First-principles data

1. Cu4CaBaSi4N2 (Cmmm): GGA-PBEsol (remark: doubtful: the cell and its end members may not have kept one structure) enthalpy of mixing ΔH_mix from the I4/mmm end members CaCu2Si2N and BaCu2Si2N 17.82 meV per atom